DFT results

BaAs2 (barium arsenide) (P21/m), on the lattice of CaAs2 by r²SCAN (remark: without LO-TO splitting) => highest zone-center phonon 279 cm⁻¹
NaRb2TlI6 (sodium rubidium thallium iodide) (R-3) by r²SCAN => electron effective mass 0.54 electron masses